{"formula": "V3P", "sg": "I-4", "case": "neutral C_{i}, 32-atom host supercell, chemical potentials taken from the elemental phases", "xc": "vdW-DF2", "remark": "doubtful: it includes the strain energy of another functional's geometry", "defect formation energy [eV]": 1.80}
{"formula": "CaLa2SbN", "sg": "P4/mmm", "case": "neutral O_{i}, 30-atom host supercell, chemical potentials taken from the elemental phases", "xc": "GAM", "remark": "doubtful: it includes the strain energy of another functional's geometry", "defect formation energy [eV]": -2.76}
{"formula": "K3NiO2(100) surface", "sg": "P4_2/mnm", "case": "6.0 Å thick film", "xc": "r2SCAN+rVV10", "electron affinity [eV]": 1.67}
{"formula": "Ti2NAs", "sg": "P6_3/mmc", "case": "Bi_{Ti}, 1 out of 16", "xc": "DFT-r2SCAN", "substitution energy [eV]": 7.29}
{"formula": "LaCu2GaGe", "sg": "P4/nmm", "xc": "mBEEF", "remark": "doubtful: it includes the strain energy of another functional's geometry", "energy of formation [eV per atom]": -0.60}
{"formula": "Ti6In2Se", "sg": "Fm-3m", "xc": "DFT-PBEsol", "shear modulus (Hill average) [GPa]": 45.40, "Young's modulus (Hill average) [GPa]": 119.7, "elastic constant C11 [GPa]": 157.8, "elastic constant C12 [GPa]": 85.25, "elastic constant C44 [GPa]": 52.72, "highest zone-centre vibration of the computed cell [cm⁻¹]": 367.3}
{"formula": "Cd3Zn4Te7", "sg": "P1", "case": "neutral Cd vacancy (site 3 of 3), 42-atom cell", "xc": "DFT-r2SCAN", "mean outward shift of the defect site's first shell of neighbours [Å]": -0.222, "largest shift of a host atom [Å]": 0.250}
{"formula": "Ag2In2Se3S", "sg": "Pc", "xc": "DFT-r2SCAN", "hole mass (harmonic mean over directions) [m_e]": 0.261, "energy of mixing from AgInS2 and AgInSe2 in the Pna21 structure [meV/atom]": 0.105}
{"formula": "Zr2Sn3S5Se5", "sg": "P3m1", "case": "neutral Zr vacancy (next to 3 S and 3 Se), 45-atom cell", "xc": "HSE06+D3(BJ)", "calculated widest gap near the Fermi level [eV]": 1.081, "calculated gap between filled and empty levels [eV]": 1.081}
{"formula": "ordered Sr1.5Ca0.5Zn", "sg": "P4/mmm", "case": "neutral V_{Ca}, 24-atom host supercell, chemical potentials taken from the elemental phases", "xc": "DFT-PBEsol", "defect formation energy [eV]": 1.01}
{"formula": "A15 Cr3Ir", "case": "Zn_{Ir}, 1 out of 8", "xc": "PET-OMat-S (machine-learned potential)", "substitution energy [eV]": 1.17}
{"formula": "InAlTe3(010) surface", "sg": "Cc", "case": "12.9 Å thick film", "xc": "DFT-r2SCAN", "electron affinity [eV]": 4.19}
{"formula": "InAl3N3P", "sg": "Pm", "case": "neutral P_{N} (site 3 of 3), 32-atom host supercell, chemical potentials taken from the elemental phases", "xc": "DFT-HSE06", "remark": "doubtful: it includes the strain energy of another functional's geometry", "defect formation energy [eV]": 1.60}
{"formula": "La3PS2", "sg": "C2/m", "xc": "DFT-r2SCAN", "mean distance from La to its 6 nearest neighbours [Å]": 2.973}
{"formula": "Cu4TlIn3Te8", "sg": "C2", "xc": "DFT-PBEsol", "energy of formation [eV per atom]": -0.19}
{"formula": "Ge4TeS3Se4", "sg": "P1", "xc": "PET-MAD-S 1.6+D3(BJ) (machine-learned potential)", "volume [Å³ per atom]": 27.2}